Computed values

We ran HSE06 on r2SCAN geometries on an In atom (with a share of the trapped electrons; neighbours O at 2.03, 2.14, 2.29 and 2.37 Å; nearest metal In at 2.76 Å; 2.09 Å from the defect) at an O vacancy (charge 0; the missing O was bonded to 2 In and 2 Zn; nearest metals In at 2.1 Å, In at 2.1 Å, Zn at 2.5 Å, Zn at 2.6 Å and Ga at 3.7 Å) in reduced-density amorphous InGaZnO₄ (ρ = 5.24 g cm⁻³) (remark: such values missed their lab check, which had only other elements; a learned potential made the glass; includes a lasting rearrangement of the glass) and found that its indium-115 quadrupolar coupling C_Q is -345 MHz and its asymmetry parameter of the nuclear quadrupole interaction is 0.56.